Pb3Se5TeZn3 in P3m1, trigonal by GGA-PBEsol → enthalpy of formation -0.4 eV/atom
Co4Fe3Si in I41/amd, tetragonal by GGA-PBEsol → enthalpy of formation -0.2 eV/atom
I6PbPd in R-3m, rhombohedral by DFT-LDA (remark: doubtful: it includes the strain energy of another functional's geometry) → enthalpy of formation -0.6 eV/atom
Ir2ZnAl in P42/mmc by GAM → enthalpy of formation -0.6 eV/atom